Simulation summary

compound	functional	remark	energy of formation [eV per atom]
pyrochlore bismuth stannate	DFT (LDA)	doubtful: it includes the strain energy of another functional's geometry	-1.8